Crystal  Case  Functional  Remark  Result
gas-phase reaction Rh(Me-amd)(cod) → Rh(Me-amd) + cod  Me-amd: N,N'-dimethylacetamidinato, cod: 1,5-cyclooctadiene  PBE0-D3(BJ)  not checked against measurements; a ground state's spin is unsure  BDE at 298 K 371.5 kJ mol⁻¹; reaction entropy at 298 K and 1 bar 217 J/(mol K)
the gas-phase reaction Ge(acac)2 → Ge(acac) + acac  acac: acetylacetonato  ωB97M-V//PBE0-D3(BJ)  not checked against measurements  BDE at 298 K 348.6 kJ mol⁻¹; free energy change ΔG for the reaction at 298 K, 1 bar 289 kJ mol⁻¹; free energy change ΔG for the reaction at 500 K, 1 bar 246 kJ mol⁻¹; free energy change ΔG for the reaction at 700 K, 1 bar 203 kJ mol⁻¹